First-principles data

## Cs<sub>2</sub>AuI (Fm-3m)
SCAN+rVV10 results
hole mass (harmonic mean over directions): 1.093 m_e

## Zn<sub>4</sub>TeS<sub>3</sub> (Pm)
rVV10 results
hole mass (harmonic mean over directions): 0.298 m_e
shear modulus (Hill average): 21.03 GPa
Young's modulus (Hill average): 52.40 GPa
Poisson's ratio (Hill average): 0.246

## Hf<sub>3</sub>ZrO<sub>8</sub> (P-43m)
mTASK results
remark: doubtful
hole mass (harmonic mean over directions): 1.050 m_e

## magnesium beryllium mercury telluride Mg2BeHgTe4 (P-42m)
HSE06 results
hole mass (harmonic mean over directions): 0.319 m_e
shear modulus (Hill average): 18.25 GPa
Young's modulus (Hill average): 47.93 GPa
highest zone-centre vibration of the computed cell: 410.3 cm⁻¹
energy of mixing from Be3HgTe4 and Mg3HgTe4 in the P-43m structure: 13.89 meV/atom
Poisson's ratio (Hill average): 0.313

## Y2ZnSnN4 (Pm)
TASK results
remark: doubtful
hole mass (harmonic mean over directions): 0.377 m_e

## HgGaAlTe<sub>3</sub>Se (P1)
r²SCAN+D3(BJ) results
hole mass (harmonic mean over directions): 0.284 m_e

## Cd4ZnSTe4 (R3m)
TASK results
hole mass (harmonic mean over directions): 0.317 m_e

## GaAlSb2 (Pmn21)
r2SCAN results
hole mass (harmonic mean over directions): 0.160 m_e

## LuNbO<sub>4</sub> (F-43m)
HSE06 results
remark: doubtful
hole mass (harmonic mean over directions): 1.963 m_e

## K<sub>2</sub>HgSe (Fm-3m)
PBEsol results
hole mass (harmonic mean over directions): 0.529 m_e
shear modulus (Hill average): 11.86 GPa
Young's modulus (Hill average): 29.77 GPa
elastic constant C11: 32.40 GPa
elastic constant C12: 14.15 GPa

## NaAlPo<sub>2</sub> (I4/mcm)
LDA results
remark: doubtful
hole mass (harmonic mean over directions): 0.606 m_e

## SrPbTi<sub>2</sub>O<sub>6</sub> (Pmm2)
r2SCAN results
remark: doubtful
hole mass (harmonic mean over directions): 1.014 m_e

## MgYNO (P4/mmm)
PBEsol results
remark: doubtful
hole mass (harmonic mean over directions): 0.302 m_e

## CaGa<sub>2</sub>Bi<sub>2</sub>O<sub>7</sub> (R32)
r2SCAN results
remark: doubtful
hole mass (harmonic mean over directions): 2.880 m_e

## CaMgTl2I6 (Pm)
vdW-DF3-opt1 results
hole mass (harmonic mean over directions): 0.588 m_e

## Ag<sub>2</sub>LiRhH<sub>6</sub> (P-3m1)
r2SCAN results
hole mass (harmonic mean over directions): 0.511 m_e
highest zone-centre vibration of the computed cell: 1818 cm⁻¹